DFT (r2SCAN) gives a dilute O solute in Hf11N12 [P-1] a heat of solution of O on N's site of -3.42 eV, a heat of solution of O on N's site at saturation of 1.30 eV and a change of volume by one atom of O on N's site of 0.0 Å³.

DFT (r2SCAN) predicts that a dilute O solute in YMoN2 [Pnma] has a heat of solution of O on N's site of -4.46 eV, a heat of solution of O on N's site at saturation of 0.18 eV and a change of volume by one atom of O on N's site of 0.0 Å³.

DFT (r2SCAN) gives an isolated O impurity in InHf3N2 [P63/mmc] a heat of solution of O on N's site of -4.61 eV, a heat of solution of O on N's site at saturation of 0.90 eV and a change of volume by one atom of O on N's site of 0.5 Å³.

DFT (r2SCAN) predicts that a dilute O solute in HfTi3N4 [Cmmm] has a heat of solution of O on N's site of -4.58 eV, a heat of solution of O on N's site at saturation of 0.67 eV and a change of volume by one atom of O on N's site of 1.0 Å³.

DFT (r2SCAN) predicts that an isolated O impurity in HfTi4N6 [Cmcm] has a heat of solution of O on N's site of -3.13 eV, a heat of solution of O on N's site at saturation of 0.48 eV and a change of volume by one atom of O on N's site of -0.9 Å³.

DFT (r2SCAN) gives an isolated O impurity in YTaN2 [Pnma] a heat of solution of O on N's site of -4.30 eV, a heat of solution of O on N's site at saturation of 1.09 eV and a change of volume by one atom of O on N's site of -0.9 Å³.

DFT (r2SCAN) gives an isolated O impurity in Nb3N [Pnma] a heat of solution of O on N's site of -4.25 eV, a heat of solution of O on N's site at saturation of 0.19 eV and a change of volume by one atom of O on N's site of 0.3 Å³.

DFT (r2SCAN) gives an isolated O impurity in Ti5TaN6 [C2/m] a heat of solution of O on N's site of -3.88 eV, a heat of solution of O on N's site at saturation of 0.37 eV and a change of volume by one atom of O on N's site of 1.3 Å³.